First-principles data

| Crystal | Case | Theory | Remark | Atoms-in-molecules (AIM) charge on N in the ground state [e] | Bader charge on core-ionised N, counting the hole's positive charge [e] | Bader electrons gained by the adsorbate upon core-hole creation (overestimates the charge transfer) | Peak-to-peak variation of the initial-state nitrogen 1s shift among like atoms [eV] |
|---|---|---|---|---|---|---|---|
| AlN(0001), with three F for every four top Al atoms | N atom (bonded to 2 C and Hf, and to Al of the surface; one of 2 alike) of intact adsorbed Hf(NMe2)4, coverage 1.00 per nm² | r²SCAN on r²SCAN+rVV10 geometries | the slab has an unscreened polarization field; partly dissociated, with a bond stretched by over 18%; a bond of the surface opens | -1.42 | -1.27 | 0.16 | 0.09 |